{"compound": "Ta2VN3", "space_group": "P-6", "method": "MACE-MPA-0 (machine-learned potential)", "elastic constant C44 [GPa]": 76.59, "Poisson's ratio (Hill average)": 0.372, "longitudinal speed of sound in a polycrystal [km/s]": 5.281, "transverse speed of sound in a polycrystal [km/s]": 2.385, "elastic Debye temperature [K]": 365.8}